Calculated properties

Calculations on Rh₄Sc₃Ti [P4/mmm] with r2SCAN yield a reflectance at 450 nm of 37 %, a reflectance at 550 nm of 41 %, a reflectance at 633 nm of 50 % and a reflectance at 650 nm of 52 %.

Calculations on Co2FeCl6 [Ibam] with r2SCAN+U+rVV10 yield a theoretical minimum direct band gap of 2.72 eV.

Calculations on Br₄GeKRb [I4mm] with r2SCAN+rVV10 yield a mean net atomic charge of Rb from Bader analysis of 0.87 e, a mean net atomic charge of K from Bader analysis of 0.88 e, a mean net atomic charge of Ge from Bader analysis of 0.99 e and a mean net atomic charge of Br from Bader analysis of -0.68 e.

Calculations on Ba₇N₁₆Sr₅W₄ [P2₁] with r2SCAN yield a density of states effective mass for electrons of 1.7 m₀, an effective conduction band density of states (300 K) of 5.5e+19 per cm³, an energy separation to the next conduction band of 0.07 eV, a hole mass of 6.8 m₀, a hole density-of-states effective mass of 6.3 m₀ and a N_V (300 K) of 3.9e+20 per cm³.